Calculated properties

[hybrid DFT (HSE06)] β-Si3N4 (P63/m), B on Si's site next to Ti on Si's site, charge 0, spin 1/2, about Cs symmetry, nucleus: N with 1 B at 1.57 Å and 2 Si at 1.73 Å, 2.55 Å from the atom with the most spin, mean of 2 alike: smallest-magnitude principal value of the ¹⁴N hyperfine tensor = 2.14 MHz, principal component of A(¹⁴N) with the second-largest magnitude = 2.20 MHz, ¹⁴N hyperfine A-tensor eigenvalue with the largest absolute value = 8.55 MHz, core-polarization contribution to the ¹⁴N isotropic hyperfine coupling constant = -1.92 MHz
[PBE0-D3(BJ)//ωB97X-D3(BJ)] reactant complex (RC) of the protolysis Pt(CH3)F(CO)2(g) + HF(g) → PtF2(CO)2(g) + CH4(g), multiplicity = 1 (remark: not checked against measurements): ΔH_298 with respect to the isolated reactants = -47.9 kJ mol⁻¹
[DFT (r2SCAN)] Nb2N (P-31m), Sn migration by the interstitial mechanism: Q_Bader(Sn), lowest-energy state = -0.91 e, m_Sn, lowest-energy state = 0 μ_B, relaxation volume Ω_rel of the lowest-energy state = 28.7 Å³, d_min(Sn-Nb) in the lowest-energy configuration = 2.52 Å, d_min(Sn-N) in the lowest-energy configuration = 3.04 Å
[HSE06 ΔSCF on r2SCAN+rVV10 geometries] (0001)-oriented hexagonal La2O3 with a hydroxylated surface carrying 10.0 OH sites per nm², B atom (in B2H6; bonded to 4 H) of reacted B2H6 (rearranged), θ = 0.83 nm⁻² (remark: not checked against measurements; one of several forms of this termination; the surface is metastable, as it has a lower form; other products may be lower; a little less sure, as it converged slowly): ΔE_B(B 1s) relative to B coordinated by 4 H and one B in B2H6 gas = -4.70 eV
[rev-vdW-DF2] magnesium replacing one tantalum atom 0.9 Å below the nitrogen-terminated (10-11) face of ε-phase TaN (remark: this method missed its lab check on pure metals): Mg-for-Ta substitution energy vs. solid magnesium and tantalum = 0.77 eV, energy of the impurity at this site relative to the same kind of site 3.3 Å deep (negative means more stable here) = -1.13 eV
[LAK on r2SCAN geometries] amorphous Ga-Zn oxide (Ga:Zn = 1:1), Ga atom (neighbours O at 1.79, 1.84, 1.87 and 1.89 Å; nearest metal Zn at 2.80 Å; 6.04 Å from the defect) at an O vacancy holding one H (charge 0; as H on metal; the missing O was bonded to 1 Ga and 3 Zn; nearest metals Zn at 1.7 Å, Zn at 2.0 Å, Ga at 2.2 Å, Zn at 2.7 Å and Zn at 3.0 Å) (remark: not checked against measurements; a learned potential made the glass; it may ionize in a larger cell; the isotropic part lacks core polarization; this form is never the stable one in HSE06): ⁶⁹Ga isotropic hyperfine coupling constant = 83.7 MHz, smallest-magnitude principal value of the ⁶⁹Ga hyperfine tensor = 81.7 MHz, intermediate-magnitude ⁶⁹Ga A-tensor principal component = 82.0 MHz, ⁶⁹Ga hyperfine coupling A_zz (largest-magnitude principal value) = 87.5 MHz
[RPBE//r2SCAN+rVV10] diamond(111), with one H on each top C atom, after replacing 9.1 H per nm² by Cl, removal of one surface atom as CCl2(g), periodic surface cell, 0.88 nm² in area (remark: not checked against measurements; an upper bound): energy of removal at the most favourable site found, using surface ligands where any are needed = 5.16 eV
[harmonic transition-state theory on r2SCAN+rVV10//rev-vdW-DF2] HI decomposition (HI* → H* + I*) over F-modified Rh(111) with 11.9 F adatoms per nm², slab area 1.01 × 10⁻¹⁴ cm² per cell (remark: the same calculation in rev-vdW-DF2 missed its lab check on clean surfaces' barriers; any barrier to entering the layer is left out; no saddle, as the path falls straight to the products; the slab's lower magnetic state isn't used): log10(reaction probability per collision from the gas) at 300 °C, site blocking by the layer ignored = 0.0
[r2SCAN+rVV10] OH-terminated α-cristobalite SiO2(101) with 4.9 single Si-OH groups per nm², band of the O-C stretch of CH3 bonded to O (the lower in wavenumber of 2 such; one mode per cell) at the reacting site after the step Hf-O-H* + Ti(OMe)4 → Hf-O-Ti(OMe)3* + MeOH (earlier: HfCl4 binds at O-H and loses Cl as HCl, then H2O replaces the grafted group's Cl with OH, releasing HCl (three times)), computational cell 1.6 nm² in area (remark: such values missed their lab check in r2SCAN+rVV10; the product may have lower forms): ν̃_harm = 1086 1/cm
[TASK on r2SCAN+rVV10 geometries] γ-InSe (R3m) with N on 6.25% of the Se sites (1.1×10²¹ cm⁻³), bulk layered crystal, periodic array of neutral dopants, site beside 3 In (in its layer's upper half, along z), at the undoped r2SCAN+rVV10 lattice, site symmetry 3m, no spin-orbit coupling (remark: not checked against measurements; another form is close in energy, and other methods may prefer it; its carriers are neither clearly free nor bound): net magnetic moment per dopant = 1 μ_B, N local moment = 0.49 μ_B, magnetic moment on the ligands of N = -0.01 μ_B
[DD-PBE0] interstitial O in amorphous InGaZnO4 of low density (5.24 g/cm³), mean over sites (remark: a learned potential made the glass; not checked against measurements; it may sooner change its charge at some sites; a lower hop is often missed; the sites that gave a value needn't be typical): lowest single-hop barrier (charge -2, the spare oxide ion moves on) = 0.93 eV
[PBEsol on r2SCAN geometries] one La atom inserted into a silicon-rich a-SiN:H network containing 13% hydrogen, E_F at midgap (remark: not checked against measurements; the glass is a bond-switching model): q of the most stable charge state = 1 e
[r2SCAN on HSE06 geometries] alpha-Al2O3 (R-3c), Cl on O's site next to Zr on Al's site, charge 0, spin 1, about C1 symmetry, nucleus: Al with 6 O at 1.85 to 2.01 Å, 3.47 Å from the atom with the most spin (remark: the ground state is unsure; the isotropic part lacks core polarization): isotropic ²⁷Al HFCC = 11.4 MHz, b(²⁷Al) = (A_∥ − A_iso)/2 = 0.75 MHz
[PBEsol at r2SCAN's lattice] GaAs, B–As complex (BGa–AsGa), charge +1, Cs symmetry, local vibrational mode: the highest of 3: harmonic vibrational frequency (64-site supercell, single k-point) = 525 1/cm
[PBEsol on HSE06 geometries] MgO, substitutional Pt impurity at the Mg site (PtMg), charge 0, spin 1, about Oh symmetry, nucleus: Mg with 6 O at 2.10 to 2.12 Å, 2.99 Å from the atom with the most spin, mean of 12 alike (remark: the isotropic part lacks core polarization): isotropic hyperfine constant a(²⁵Mg) = 0.40 MHz, anisotropic ²⁵Mg hyperfine coupling constant b (A∥ = a + 2b) = -0.12 MHz
[harmonic transition-state theory on rev-vdW-DF2] the reaction Al(N(CH3)2)2Cl* → Al(N(CH3)2)Cl* + N(CH3)2* on Al-terminated NiAl(100) (remark: this method missed its lab check on barriers): log10 of the forward rate coefficient in s⁻¹ at 200 °C = 5.2, log10 of the forward rate coefficient in s⁻¹ at 300 °C = 6.7, log10 of the forward rate coefficient in s⁻¹ at 400 °C = 7.8, lg(k_rev/s⁻¹) at 300 °C, site-normalised, unit coverages = 6.1, log10 of the reactive sticking probability at 300 °C = 0.0